ferroelectric H2KO4P, Ge at the P position (Ge_P), 1 in 4 by DD-RSH-CAM → theoretical gap between filled and empty levels 6.258 eV, net spin moment of the cell 1 μB, largest spin moment on one atom 0.460 μB
Cu2Rb2STe in Amm2, orthorhombic, As at the S position (As_S), 1 in 6 by r²SCAN+D3(BJ)-ATM → net spin moment of the cell 1 μB, largest spin moment on one atom 0.267 μB
ClCs2HO, thin film exposing the (010) face, about 9 Å thick (on the ordered crystal's own axes), with K for the outermost Cs by HSE06 hybrid DFT → theoretical smallest direct gap 4.698 eV
Rb3MgH5 in I4/mcm, K substituting for Rb (8-fold site), 1 in 12 by SCAN+rVV10 → substitution energy 0.00 eV
InAl3P3Sb in R3m by HSEsol → theoretical smallest direct gap 1.289 eV
F3Pd (10-10) in P321, trigonal, 10.9 Å film by DFT-LDA → work function 8.15 eV
AlGa3N3P in R3m, rhombohedral by HSE06 hybrid DFT → theoretical widest gap near the Fermi level 0.912 eV, theoretical gap between filled and empty levels 0.912 eV
Ag3Ca4Mg in P4/mmm, tetragonal, Li at the Ag position (Li_Ag) (site 2 of 3), 1 in 12 by MACE-MPA-0 (machine-learned potential) → substitution energy 0.51 eV
KPrTe4 in P4/nbm, tetragonal by GAM (remark: doubtful: differences from other cells or methods may come from unequal k-meshes, smearings or other settings) → spin polarisation near the Fermi level 86.87 %
IrLa2Pt3Si4 in P-4m2, tetragonal, Pd at the Pt position (Pd_Pt) (4-fold site), 1 in 12 by DFT (PBEsol) → substitution energy 0.34 eV
Ba3RaTe4 in Pm-3m, cubic by r2SCAN meta-GGA → mean electron mass 0.39 m_e
ZrIrSi, (100) film, about 13 Å thick, with Ge for the outermost Si by HSE06 hybrid DFT → work function 4.75 eV
AlAs2In4P3 in Imm2, orthorhombic by evGW@r²SCAN → theoretical band gap 1.51 eV
Br6CrCs2K (1 1 0) in Fm-3m, cubic, 7.9 Å film by HSE06 hybrid DFT → ionization energy 6.53 eV
Ag5Au3Ti6 in Amm2, orthorhombic by SCAN+rVV10 → density of states within about 0.4 eV of the Fermi level 0.529 states/eV per atom, spin polarisation near the Fermi level 11.98 %, largest spin moment on one atom 0.493 μB
AlIn2Sb3 (1 0 0) in Pmmn, orthorhombic, 5.0 Å film by DFT-LDA → work function 4.62 eV
PRhTa (0 0 1) in Pnma, orthorhombic, 14.3 Å film by vdW-DF2 → density of states within about 0.2 eV of the Fermi level 0.708 states/eV per atom
cubic O2Zn, Nb at the Zn position (Nb_Zn), 1 in 8 by r²SCAN+rVV10 → net spin moment of the cell 3 μB, largest spin moment on one atom 0.638 μB
AlAuTi (11-20) in P6_3/mmc, hexagonal, 6.6 Å film by HSE06 hybrid DFT (remark: doubtful: it includes the strain energy of another functional's geometry) → surface energy 1.78 J/m2
Hf6Zn7 in R-3m by DFT (PBEsol) (remark: without LO-TO splitting) → top optical phonon 257 cm-1
Ca2IN in P6_3/mmc, hexagonal by DD-r²SCANH → theoretical widest gap near the Fermi level 4.049 eV, theoretical gap between filled and empty levels 4.049 eV
AlNTi2 in P6_3/mmc, hexagonal, Ag at the Al position (Ag_Al), 12.5% Ag by r2SCAN meta-GGA → lattice constant a 2.985 Å, lattice constant c 13.65 Å, mean distance from the doped site to its 12 nearest neighbours 2.925 Å, change in volume per atom 0.754 %
AgAu3Ga4Y2 in P-4m2, tetragonal, neutral antisite Au on the Ga sublattice (Au_Ga) (site 3 of 3), 30-atom cell by HISS → density of states within about 0.4 eV of the Fermi level 0.353 states/eV per atom
BaNiSi in P4/nmm, tetragonal by SevenNet-l3i5 (machine-learned potential) → volume 27.9 Å³/atom